GeOF2 in Cc by DFT-HSE06 -> calculated smallest valence-to-conduction band separation at the same k-point 5.36 eV, mass density 4.24 g/cm^3
Y2HfGeTe6 in C2/m by DFT-HSE06 -> calculated smallest valence-to-conduction band separation at the same k-point 1.87 eV, calculated fundamental gap including spin–orbit effects 0.91 eV
Ga4SnO8 in C2/m by DFT-HSE06 -> calculated smallest valence-to-conduction band separation at the same k-point 4.09 eV
KBeAlAsP in Imm2 by DFT-HSE06 -> calculated smallest valence-to-conduction band separation at the same k-point 1.93 eV